Computed values

Task: estimate the r2SCAN+rVV10//rev-vdW-DF2 result for the reaction Ru(CH2CHCHCH2)(PhEt)* + O* → Ru(CH2CHCHCH)(PhEt)* + OH* on Ru(0001) precovered with 7.5 O per nm² (1.59 nm² cell, PhEt: ethylbenzene) (remark: the same calculation in rev-vdW-DF2 missed its lab check on clean surfaces' barriers; the barrier may be far too high, as the path may not begin at the reactant's lowest pose; the clean surface's cell may differ in width).
Answer: ΔE$_{TS}$ relative to the clean surface (gas-phase reference for both) 2.12 eV

Task: estimate the rev-vdW-DF2 result for the reaction Rh(MeCp)(chd)* → Rh(MeCp)* + chd* on Rh(111) precovered with 10.2 H per nm² (1.57 nm² cell, chd: 1,3-cyclohexadiene) (remark: this method missed its lab check on clean surfaces' barriers; the saddle is mainly another motion than the bond's breaking; the clean surface's value is doubtful).
Answer: ΔE$_{TS}$ relative to the clean surface (gas-phase reference for both) 0.57 eV